[GGA-PBEsol] K2NaLiTe2 (space group P-4m2): min. optical phonon freq. at Γ (imag. as negative) = 56.00 cm⁻¹, mean clamped-ion dielectric constant = 4.468, mean long-wavelength refractive index = 2.114, birefringence (n_e − n_o) = -0.045
[r²SCAN] rhombohedral Sr₂IrZn (space group R3m): cell volume per atom = 32.7 Å^3/atom
[HSE] LaCuZnGa2 (space group I-4m2): formation energy = -0.54 eV atom⁻¹
[r²SCAN] cubic ordered Ba₀.₇₅Ca₀.₂₅ (space group Fm3̄m), using the Ba₃Sr cell parameters (remark: doubtful): ⟨v_F⟩ = 1.950 10⁵ m/s
[HSE] monoclinic ordered KI₁.₅Br₀.₅ (space group C2/m) (remark: doubtful): directionally averaged hole effective mass (harmonic mean) = 1.072 mₑ
[optPBE-vdW] delafossite LaCuO₂ (space group R3̄m): min. optical phonon freq. at Γ (imag. as negative) = 108.0 cm⁻¹
[LDA] TiNbNi8Ga2 (space group P-1) (remark: doubtful: it includes the strain energy of another functional's geometry): formation energy = -0.35 eV atom⁻¹
[LDA (VWN)] monoclinic Nb₃VC₂Si₂ (space group Pm): density of electronic states g(E) within roughly 0.2 eV on either side of the Fermi level = 0.514 states/eV per atom